Compound  Case  Method  Effective CN of N  Mean interatomic distance from N to its bonded neighbors [Å]
(Ca, Sn) co-doped layered hexagonal AlN with 12.5% Ca and 12.5% Sn on the cation sites, layers held flat  zero stress, one Al36Ca6Sn6N48 special quasirandom structure (SQS)  r2SCAN+rVV10  4.1  1.990
Be-Ge codoped zincblende AlN with 12.5% and 12.5% of the cations replaced, respectively  zero stress, one Al36Be6Ge6N48 special quasirandom structure (SQS)  r2SCAN+rVV10  4.0  1.873
Sr-Sn codoped zincblende AlN with 12.5% and 12.5% of the cations replaced, respectively  zero stress, one Al36Sr6Sn6N48 special quasirandom structure (SQS)  r2SCAN+rVV10  3.5  1.931
rock salt GaN with Zn on 16.7% of the cation sites and Sn on 16.7% of the cation sites  stress-free, one quasi-random Ga32Zn8Sn8N48 cell  r2SCAN+rVV10  5.8  2.138